HSE06 run on Ga4SeS3 (P3m1) finished: computed minimum direct energy gap = 2.47 eV
r²SCAN run on AgAl2 (I4/mcm) finished: formation energy per atom = 0.10 eV/atom
r²SCAN run on SrAuSb (P63/mmc) finished: mass density = 7.96 g cm⁻³, energy of cohesion = 3.61 eV/atom, Fermi-level density of states = 0.03 per eV per atom
r2SCAN+U run on MnF4 (Pna21), temperature: 300 finished: r2SCAN+U BTE 4ph share of heat-carrying phonon scattering at T = 300 K = 33 %, thermal-conductivity-weighted median phonon mean free path Λ50 at 300 K (Boltzmann transport, r2SCAN with Hubbard U) = 8.5 nm
HSE06 run on WO2I2 (C2/c) finished: computed band gap = 0.40 eV
r²SCAN run on TaNbC2 (P63/mmc) finished: average volume per atom = 11.2 Å^3/atom
r²SCAN run on Mo2AlB2 (P4/mbm) finished: average volume per atom = 10.8 Å^3/atom
PBEsol, for the best-conducting or the mean polarisation run on Pt4Al5Si3 (P-43m), wavelength: 532, thickness: 10 finished: lowest plasmon excitation energy (polarization-averaged or polarized along the best-conducting direction) = 2.33 eV